{"formula": "orthorhombic niobium digermanide (NbGe₂)", "sg": "Fddd, no. 70", "xc": "HSE06", "atomic volume [Å^3/atom]": 16.1}
{"formula": "cubic Ni₃PtAl₈", "sg": "Pm3̄m, no. 221", "xc": "r²SCAN", "mass density [g/cm3]": 5.239, "mean NN distance [Å]": 2.456, "unit-cell edge length a [Å]": 5.709, "mean bond length at the Pt site for 8-fold coordination [Å]": 2.547, "mean bond length at the Ni site for 8-fold coordination [Å]": 2.448}